Calculations on a Ga vacancy near the interface of Al2SiO5 on GaN(0001) (6.1 Å into the GaN from interface 1, the Ga face, (0001), of GaN against Al2SiO5, at a site bonded to 4 N) with DFT-HSE06 (remark: one site in one model; the defect moves or rebonds away from this site; not converged with the cell's size; this method missed its lab check; includes rebonding) yield a vertical transition level relative to the valence band maximum of GaN, q = +3 → +2 of 2.13 eV, a reorganisation energy released in charge state +2 after vertical charge transition from +3 of 1.15 eV, a vertical transition level relative to the valence band maximum of GaN, q = +2 → +3 of 0.04 eV, a reorganisation energy released in charge state +3 after vertical charge transition from +2 of 0.94 eV and a ΔQ (+3/+2) of 5.3 amu^½ Å.
Calculations on a Ga vacancy near the interface of SiO2 on the polar faces of GaN (3.3 Å into the GaN from interface 1, the Ga face, (0001), of GaN against SiO2, at a site bonded to 4 N) with DFT-HSE06 (remark: one site in one model; one charge is only metastable; the defect moves or rebonds away from this site; not converged with the cell's size; this method missed its lab check) yield a vertical transition level relative to the valence band maximum of GaN, q = +4 → +3 of 0.65 eV, a reorganisation energy released in charge state +3 after vertical charge transition from +4 of 0.86 eV and a ΔQ (+4/+3) of 2.6 amu^½ Å.